* In5P2As3 (Cm), Hg substituting for In (next to 3 As and 1 P), 1 in 15: r²SCAN substitutional energy 1.57 eV